DFT results

Q: What does HSE06 give for a substitutional cobalt impurity at the hafnium site in monoclinic hafnium(IV) oxide (#14) (charge +2, spin 3/2, about C1 symmetry, nucleus: Hf with 7 O at 2.02 to 2.30 Å, 3.85 Å from the atom with the most spin) (remark: hardly checked against measurements for such a metal; a lower, rearranged state exists; the ground state is unsure; the isotropic part lacks core polarization)?
A: The Hf-177 isotropic HFCC is -9.18 MHz and the ¹⁷⁷Hf anisotropic hyperfine parameter b (A∥ = a + 2b) is -0.34 MHz.